Calculated properties

PET-OMat-S (machine-learned potential) run on SrMoNiP2 in #119, neutral Va_P, 25-atom supercell, elemental reference states finished: E_form = 3.48 eV
MACE-MPA-0 (machine-learned potential) run on Ca2Ir2GeSi in P4mm, neutral Ir-on-Ge antisite, 24-atom cell, from the pure elements finished: E_form = 1.98 eV